Computed values

Calculations on ordered CdSe<sub>0.25</sub>Te<sub>0.75</sub> (space group R3m) with Stillinger-Weber (force field) yield an average volume per atom of 32.3 Å³/atom.
Calculations on CuAgCd10 (space group P4/mmm) (2 + 2 superlattice) with PET-OMat-S (machine-learned potential) yield an average volume per atom of 21.0 Å³/atom.
Calculations on Sc2NiRuGa2 (space group Pmma) (1 + 1 superlattice) with HISS yield an average volume per atom of 15.7 Å³/atom.
With DFT-LDA, we obtain for Ti<sub>2</sub>Co<sub>4</sub>CuRh (space group P4/mmm) (2 + 2 superlattice) an average volume per atom of 11.3 Å³/atom.